Simulation summary

Compound  Case  Method  Remark  Arrhenius activation energy for desorption of the gaseous product at 250 °C [eV]  250 °C desorption rate constant of the gaseous product, as log10(k/s⁻¹)
methylated amorphous SiO2 (a model of SiOCH), with 2.8 Si-CH3 and 1.4 OH per nm²  reaction O-H* + Ru(EtCp)2 → O-Ru(EtCp)* + EtCpH (Ru(EtCp)2 = bis(ethylcyclopentadienyl)ruthenium) at a full inhibitor layer of (dimethylamino)dimethyl(3,3,3-trifluoropropyl)silane (bound by SiMe2(C2H4CF3)(NMe2) + H* → SiC5H10F3* + C2H7N; 0.7 per nm²), 1.45 nm² cell, gas at 10 Pa  transition-state theory on rev-vdW-DF2//r2SCAN+rVV10  not checked against measurements; includes a rearrangement of the surface; one patch of a glass that a learned potential made; the slab may have a lower form; with estimated vibrations  1.34  6.3